Relaxed structures from a DFT study of SiC(CH3)(CHC(CH3)(O))(O) adsorbed on Rh(100)

They can include metastable forms and reference structures, such as a clean host or a free molecule. Learned potentials proposed many of the starting structures, and made any amorphous part.

A slab (C5H7O2Rh80Si), relaxed in rev-vdW-DF2 with the first 48 atoms held:
95
Lattice="10.7803 0 0 0 10.7803 0 0 0 25" pbc="T T F"
Rh 0 0 6
Rh 2.695 0 6
Rh 5.39 0 6
Rh 8.085 0 6
Rh 0 2.695 6
Rh 2.695 2.695 6
Rh 5.39 2.695 6
Rh 8.085 2.695 6
Rh 0 5.39 6
Rh 2.695 5.39 6
Rh 5.39 5.39 6
Rh 8.085 5.39 6
Rh 0 8.085 6
Rh 2.695 8.085 6
Rh 5.39 8.085 6
Rh 8.085 8.085 6
Rh 1.347 1.347 7.906
Rh 4.043 1.347 7.906
Rh 6.738 1.347 7.906
Rh 9.433 1.347 7.906
Rh 1.347 4.043 7.906
Rh 4.043 4.043 7.906
Rh 6.738 4.043 7.906
Rh 9.433 4.043 7.906
Rh 1.347 6.738 7.906
Rh 4.043 6.738 7.906
Rh 6.738 6.738 7.906
Rh 9.433 6.738 7.906
Rh 1.347 9.433 7.906
Rh 4.043 9.433 7.906
Rh 6.738 9.433 7.906
Rh 9.433 9.433 7.906
Rh 0 0 9.811
Rh 2.695 0 9.811
Rh 5.39 0 9.811
Rh 8.085 0 9.811
Rh 0 2.695 9.811
Rh 2.695 2.695 9.811
Rh 5.39 2.695 9.811
Rh 8.085 2.695 9.811
Rh 0 5.39 9.811
Rh 2.695 5.39 9.811
Rh 5.39 5.39 9.811
Rh 8.085 5.39 9.811
Rh 0 8.085 9.811
Rh 2.695 8.085 9.811
Rh 5.39 8.085 9.811
Rh 8.085 8.085 9.811
Rh 1.345 1.341 11.718
Rh 6.742 1.346 11.716
Rh 9.438 1.341 11.723
Rh 4.04 1.357 11.742
Rh 6.736 4.033 11.728
Rh 9.438 4.045 11.723
Rh 4.035 6.739 11.725
Rh 6.762 6.747 11.693
Rh 1.323 6.752 11.707
Rh 9.421 6.757 11.748
Rh 4.035 9.436 11.74
Rh 6.74 9.45 11.728
Rh 4.036 4.048 11.755
Rh 1.364 4.053 11.754
Rh 1.365 9.415 11.759
Rh 9.42 9.417 11.754
Rh 8.097 2.682 13.547
Rh 8.101 5.366 13.54
Rh 10.764 5.389 13.544
Rh 5.409 8.08 13.537
Rh 0.004 0.004 13.555
Rh 2.693 0 13.561
Rh 5.397 0.018 13.55
Rh 8.089 0.022 13.554
Rh 2.661 2.666 13.629
Rh 5.424 2.688 13.63
Rh 10.764 2.684 13.553
Rh 2.632 5.401 13.621
Rh 5.464 5.43 13.598
Rh 0.01 8.088 13.564
Rh 2.7 8.106 13.629
Rh 8.08 8.079 13.657
Si 4.04 4.032 15.003
O 2.998 6.518 15.335
O 7.296 7.789 15.505
C 5.447 6.26 15.575
C 5.955 7.681 15.551
C 4.046 5.906 16.029
H 6.202 5.624 16.07
H 5.636 9.741 16.121
H 4.196 8.697 16.354
C 5.291 8.736 16.419
C 3.772 5.866 17.52
H 5.601 8.574 17.468
H 2.802 5.389 17.714
H 3.739 6.89 17.928
H 4.559 5.306 18.045

A slab (C5H7O2Rh80Si), relaxed in rev-vdW-DF2 with the first 48 atoms held:
95
Lattice="10.7803 0 0 0 10.7803 0 0 0 25" pbc="T T F"
Rh 0 0 6
Rh 2.695 0 6
Rh 5.39 0 6
Rh 8.085 0 6
Rh 0 2.695 6
Rh 2.695 2.695 6
Rh 5.39 2.695 6
Rh 8.085 2.695 6
Rh 0 5.39 6
Rh 2.695 5.39 6
Rh 5.39 5.39 6
Rh 8.085 5.39 6
Rh 0 8.085 6
Rh 2.695 8.085 6
Rh 5.39 8.085 6
Rh 8.085 8.085 6
Rh 1.347 1.347 7.906
Rh 4.043 1.347 7.906
Rh 6.738 1.347 7.906
Rh 9.433 1.347 7.906
Rh 1.347 4.043 7.906
Rh 4.043 4.043 7.906
Rh 6.738 4.043 7.906
Rh 9.433 4.043 7.906
Rh 1.347 6.738 7.906
Rh 4.043 6.738 7.906
Rh 6.738 6.738 7.906
Rh 9.433 6.738 7.906
Rh 1.347 9.433 7.906
Rh 4.043 9.433 7.906
Rh 6.738 9.433 7.906
Rh 9.433 9.433 7.906
Rh 0 0 9.811
Rh 2.695 0 9.811
Rh 5.39 0 9.811
Rh 8.085 0 9.811
Rh 0 2.695 9.811
Rh 2.695 2.695 9.811
Rh 5.39 2.695 9.811
Rh 8.085 2.695 9.811
Rh 0 5.39 9.811
Rh 2.695 5.39 9.811
Rh 5.39 5.39 9.811
Rh 8.085 5.39 9.811
Rh 0 8.085 9.811
Rh 2.695 8.085 9.811
Rh 5.39 8.085 9.811
Rh 8.085 8.085 9.811
Rh 6.731 1.342 11.735
Rh 9.45 1.342 11.747
Rh 4.053 1.352 11.73
Rh 1.343 4.035 11.744
Rh 4.042 4.046 11.721
Rh 6.742 4.047 11.722
Rh 9.434 4.047 11.724
Rh 1.344 6.742 11.735
Rh 4.035 6.737 11.731
Rh 6.718 6.755 11.747
Rh 1.342 9.424 11.719
Rh 4.065 9.416 11.705
Rh 6.741 9.43 11.728
Rh 9.415 9.414 11.701
Rh 1.355 1.34 11.75
Rh 9.447 6.748 11.75
Rh 8.088 0.003 13.527
Rh 5.401 2.726 13.549
Rh 8.083 8.083 13.547
Rh 2.765 0 13.598
Rh 5.433 0.063 13.602
Rh 2.719 2.705 13.63
Rh 8.073 2.708 13.555
Rh 10.75 2.716 13.637
Rh 2.697 5.378 13.552
Rh 5.389 5.377 13.554
Rh 8.084 5.388 13.555
Rh 10.775 5.388 13.562
Rh 2.683 8.025 13.575
Rh 5.387 8.038 13.624
Rh 10.764 8.059 13.635
Rh 10.721 10.776 13.6
Si 1.336 1.307 15.031
O 5.076 9.502 15.248
O 0.249 9.63 15.294
H 2.667 8.445 15.436
C 2.661 9.601 15.386
C 3.974 10.159 15.627
C 1.365 10.144 15.979
H 5.14 1.026 16.373
C 4.243 0.455 16.649
H 3.401 1.149 16.762
C 1.173 9.977 17.471
H 4.428 10.744 17.621
H 1.149 8.9 17.716
H 0.217 10.422 17.778
H 1.986 10.446 18.04

A slab (C5H7O2Rh80Si), relaxed in rev-vdW-DF2 with the first 48 atoms held:
95
Lattice="10.7803 0 0 0 10.7803 0 0 0 25" pbc="T T F"
Rh 0 0 6
Rh 2.695 0 6
Rh 5.39 0 6
Rh 8.085 0 6
Rh 0 2.695 6
Rh 2.695 2.695 6
Rh 5.39 2.695 6
Rh 8.085 2.695 6
Rh 0 5.39 6
Rh 2.695 5.39 6
Rh 5.39 5.39 6
Rh 8.085 5.39 6
Rh 0 8.085 6
Rh 2.695 8.085 6
Rh 5.39 8.085 6
Rh 8.085 8.085 6
Rh 1.347 1.347 7.906
Rh 4.043 1.347 7.906
Rh 6.738 1.347 7.906
Rh 9.433 1.347 7.906
Rh 1.347 4.043 7.906
Rh 4.043 4.043 7.906
Rh 6.738 4.043 7.906
Rh 9.433 4.043 7.906
Rh 1.347 6.738 7.906
Rh 4.043 6.738 7.906
Rh 6.738 6.738 7.906
Rh 9.433 6.738 7.906
Rh 1.347 9.433 7.906
Rh 4.043 9.433 7.906
Rh 6.738 9.433 7.906
Rh 9.433 9.433 7.906
Rh 0 0 9.811
Rh 2.695 0 9.811
Rh 5.39 0 9.811
Rh 8.085 0 9.811
Rh 0 2.695 9.811
Rh 2.695 2.695 9.811
Rh 5.39 2.695 9.811
Rh 8.085 2.695 9.811
Rh 0 5.39 9.811
Rh 2.695 5.39 9.811
Rh 5.39 5.39 9.811
Rh 8.085 5.39 9.811
Rh 0 8.085 9.811
Rh 2.695 8.085 9.811
Rh 5.39 8.085 9.811
Rh 8.085 8.085 9.811
Rh 1.335 1.358 11.71
Rh 6.754 1.359 11.709
Rh 1.356 4.043 11.725
Rh 6.743 4.035 11.729
Rh 9.426 4.046 11.734
Rh 1.344 6.733 11.719
Rh 4.031 6.737 11.733
Rh 6.747 6.714 11.703
Rh 9.445 6.736 11.719
Rh 1.341 9.437 11.737
Rh 6.745 9.433 11.733
Rh 9.428 9.43 11.741
Rh 4.029 9.451 11.741
Rh 4.057 1.343 11.757
Rh 9.415 1.323 11.756
Rh 4.067 4.063 11.763
Rh 5.399 2.705 13.548
Rh 8.094 2.68 13.549
Rh 0.019 5.388 13.544
Rh 2.644 0.056 13.614
Rh 5.4 0.052 13.624
Rh 0.004 2.692 13.552
Rh 2.684 2.715 13.555
Rh 2.688 5.39 13.559
Rh 5.408 5.403 13.639
Rh 8.16 5.359 13.601
Rh 8.04 8.022 13.597
Rh 2.659 8.066 13.624
Rh 5.37 8.053 13.556
Rh 10.773 8.078 13.553
Rh 8.106 10.749 13.634
Rh 10.772 10.778 13.558
Si 3.96 9.486 15.004
O 6.944 5.895 15.183
C 7.209 7.247 15.42
O 6.448 10.403 15.363
C 5.921 7.983 15.582
H 5.189 7.327 16.087
C 5.761 9.409 16.067
H 9.19 6.863 16.22
C 8.297 7.456 16.462
H 8.579 8.516 16.527
H 7.916 7.13 17.448
C 5.799 9.663 17.558
H 5.416 10.669 17.78
H 6.838 9.603 17.924
H 5.195 8.921 18.1

A slab (C5H7O2Rh80Si), relaxed in rev-vdW-DF2 with the first 48 atoms held:
95
Lattice="10.7803 0 0 0 10.7803 0 0 0 25" pbc="T T F"
Rh 0 0 6
Rh 2.695 0 6
Rh 5.39 0 6
Rh 8.085 0 6
Rh 0 2.695 6
Rh 2.695 2.695 6
Rh 5.39 2.695 6
Rh 8.085 2.695 6
Rh 0 5.39 6
Rh 2.695 5.39 6
Rh 5.39 5.39 6
Rh 8.085 5.39 6
Rh 0 8.085 6
Rh 2.695 8.085 6
Rh 5.39 8.085 6
Rh 8.085 8.085 6
Rh 1.347 1.347 7.906
Rh 4.043 1.347 7.906
Rh 6.738 1.347 7.906
Rh 9.433 1.347 7.906
Rh 1.347 4.043 7.906
Rh 4.043 4.043 7.906
Rh 6.738 4.043 7.906
Rh 9.433 4.043 7.906
Rh 1.347 6.738 7.906
Rh 4.043 6.738 7.906
Rh 6.738 6.738 7.906
Rh 9.433 6.738 7.906
Rh 1.347 9.433 7.906
Rh 4.043 9.433 7.906
Rh 6.738 9.433 7.906
Rh 9.433 9.433 7.906
Rh 0 0 9.811
Rh 2.695 0 9.811
Rh 5.39 0 9.811
Rh 8.085 0 9.811
Rh 0 2.695 9.811
Rh 2.695 2.695 9.811
Rh 5.39 2.695 9.811
Rh 8.085 2.695 9.811
Rh 0 5.39 9.811
Rh 2.695 5.39 9.811
Rh 5.39 5.39 9.811
Rh 8.085 5.39 9.811
Rh 0 8.085 9.811
Rh 2.695 8.085 9.811
Rh 5.39 8.085 9.811
Rh 8.085 8.085 9.811
Rh 4.044 1.348 11.73
Rh 6.74 1.35 11.747
Rh 9.416 1.338 11.74
Rh 1.343 1.353 11.714
Rh 1.347 4.046 11.72
Rh 4.025 4.034 11.701
Rh 6.735 4.048 11.725
Rh 9.449 4.033 11.699
Rh 1.349 6.738 11.726
Rh 4.05 6.746 11.741
Rh 9.422 6.753 11.75
Rh 1.351 9.431 11.72
Rh 4.053 9.451 11.734
Rh 9.434 9.45 11.724
Rh 6.74 6.753 11.771
Rh 6.748 9.428 11.762
Rh 0.016 0.007 13.547
Rh 2.655 0.004 13.54
Rh 0.004 2.699 13.548
Rh 2.689 2.699 13.549
Rh 5.369 2.725 13.537
Rh 8.101 2.716 13.538
Rh 0.012 5.379 13.546
Rh 2.682 5.384 13.547
Rh 0.035 8.086 13.544
Rh 2.691 8.086 13.549
Rh 5.288 0.021 13.632
Rh 8.161 0.012 13.628
Rh 8.132 5.342 13.603
Rh 5.336 5.352 13.6
Rh 5.359 8.131 13.708
Rh 8.168 8.097 13.671
Si 6.725 6.559 14.993
O 6.702 0.218 15.251
O 8.149 8.57 15.644
C 5.715 8.782 15.716
C 5.684 10.264 15.69
C 6.997 8.104 16.233
H 4.839 8.4 16.262
H 4.662 1.248 16.398
H 3.759 10.499 16.643
C 4.755 0.184 16.655
H 5.165 0.099 17.677
C 7.125 8 17.739
H 7.998 7.388 18.001
H 6.226 7.55 18.182
H 7.268 9.007 18.168
